First-principles data

At the DFT-PBE level, the (010) surface plane of ordered Hf0.5Zr0.5Si in Pmc21, orthorhombic (10.6 Å film) shows an electronic density of states near the Fermi level (within about 0.2 eV) of 0.667 states/eV per atom.
According to PBE+D4, the (001) surface plane of AlCu in Pmmn, orthorhombic (10.3 Å film) has an electronic density of states near the Fermi level (within about 0.2 eV) of 0.357 states/eV per atom.
At the DFT-r2SCAN level, the (11-20) surface of Hf5Zr in P-6m2 (9.5 Å film) (remark: doubtful) shows an electronic density of states near the Fermi level (within about 0.2 eV) of 0.558 states/eV per atom.
According to PBE+D3(BJ), a free-standing 2D crystal of W4As3Te2I3 in Pm, monoclinic (2 layers) has an electronic density of states near the Fermi level (within about 0.2 eV) of 0.459 states/eV per atom.
At the PBE+D3(BJ) level, a free-standing 2D crystal of ordered Hf0.5Zr0.5SeTe in P2/m, monoclinic (2 layers) shows an electronic density of states near the Fermi level (within about 0.2 eV) of 0.185 states/eV per atom.
According to RPBE, a (100)-oriented film of TaWGe2Si2 (about 8 Å thick (on the ordered crystal's own axes), with C for the outermost Ge) (remark: doubtful) has an electronic density of states near the Fermi level (within about 0.2 eV) of 0.522 states/eV per atom.
According to PBE+SOC, the (11-20) surface plane of Sn2PbSi in R3m, rhombohedral (4.5 Å film) (remark: doubtful) has an electronic density of states near the Fermi level (within about 0.2 eV) of 0.616 states/eV per atom.
According to DFT-r2SCAN, the (11-20) surface plane of TaNb2N3 in P-6m2, hexagonal (5.9 Å film) has an electronic density of states near the Fermi level (within about 0.2 eV) of 0.596 states/eV per atom.
According to PBE+D3(BJ), the (0001) surface plane of hcp zinc (9.8 Å film) has an electronic density of states near the Fermi level (within about 0.2 eV) of 0.206 states/eV per atom.
At the DFT-r2SCAN level, the (101) surface of Zr2Fe in I4/mcm (4.2 Å film) shows an electronic density of states near the Fermi level (within about 0.2 eV) of 1.158 states/eV per atom.
According to DFT-PBEsol, the (100) surface of PtPdGeSi in Pmn21 (7.2 Å film) has an electronic density of states near the Fermi level (within about 0.2 eV) of 0.392 states/eV per atom.
At the DFT-PBEsol level, the (100) surface plane of α-niobium subcarbide in Pnma, orthorhombic (21.7 Å film) shows an electronic density of states near the Fermi level (within about 0.2 eV) of 0.525 states/eV per atom.
At the DFT-PBEsol level, the (010) surface plane of ordered Ta0.5Nb0.5 in Cmmm, orthorhombic (18.6 Å film) shows an electronic density of states near the Fermi level (within about 0.2 eV) of 1.279 states/eV per atom.
At the DFT-PBE level, the (10-10) surface plane of 1T-palladium ditelluride (17.5 Å film) shows an electronic density of states near the Fermi level (within about 0.2 eV) of 0.441 states/eV per atom.
According to DFT (LDA), the (110) surface plane of ordered Zr0.5Hf0.5N in P4/mmm, tetragonal (4.5 Å film) has an electronic density of states near the Fermi level (within about 0.2 eV) of 0.463 states/eV per atom.
According to DFT-PBE, the (010) surface of NiTi in P21/m (11.9 Å film) has an electronic density of states near the Fermi level (within about 0.2 eV) of 0.947 states/eV per atom.